Calculated properties

* bare Cu2O(111), surface Cu atom (bonded to O, and to C of the adsorbate; 0.5 Å below the adsorbate-free surface's top heavy atom) beside intact adsorbed Mo(CO)6, coverage 0.81 per nm²: HSE06 ΔSCF on r2SCAN+rVV10 geometries (remark: its lab check passed, but had no case like this; another termination may be more stable; the surface is metastable, as it has a lower form; partly dissociated, with a bond stretched by over 18%; includes a rearrangement of the slab; a bond of the surface opens; less sure, as electrons probably drifted into a level that the hole pulls down; less sure for a transition metal in a compound) ΔE_B(Cu 2p3/2) relative to the substrate line 1.00 eV